* NbLiNaCl₆ [P-31c, no. 163]: r2SCAN+rVV10 effective density of valence states at 300 K 1.1e+20 per cm³, distance to the next valence band of its spin 0.00 eV, distance to the valence top of the other spin 2.49 eV